First-principles data

| crystal | case | functional | shortest Al bond length at the most stable site at the domain wall [angstrom] | AIM charge of Al (Bader partitioning) at its optimal site at the domain wall [e] | shortest aluminum bond in the energetically preferred domain [angstrom] | Bader charge of Al in its preferred domain [e] |
|---|---|---|---|---|---|---|
| polar orthorhombic Pca2₁ HfO₂ with Al on an Hf site paired with a vacant O site at the 180° domain wall on (100) | tetragonal mode preserved across the wall, polar layers in registry, q = +1, defect pair at (0, 0, 0) and (0.25, -0.25, -0.25) in the nonpolar parent cell, 3-fold coordinated O site, one pair per 51 Å² of wall | r2SCAN+rVV10 | 1.83 | 2.58 | 1.83 | 2.58 |
| Al in place of Hf paired with a vacancy of O at the 180° domain wall on (100) in polar orthorhombic (Pca21) Hf0.5Zr0.5O2 | with the tetragonal pattern kept and the polar layers in register, cations ordered in planes that alternate along c, charge +1, defect at (0, 0, 0) and (0.25, -0.25, -0.25) of the non-polar parent's cell, 3-fold O site, one defect per 51 Å² of wall | r2SCAN+rVV10 | 1.84 | 2.58 | 1.83 | 2.58 |
| polar orthorhombic Pca2₁ ZrO₂ with Al on an Zr site paired with a vacant O site at the 180° domain wall on (010) | tetragonal mode preserved across the wall, polar layers in registry, q = +1, defect pair at (0, 0, 0) and (-0.25, -0.25, 0.25) in the nonpolar parent cell, 3-fold coordinated O site, one pair per 54 Å² of wall | r2SCAN+rVV10 | 1.80 | 2.58 | 1.81 | 2.59 |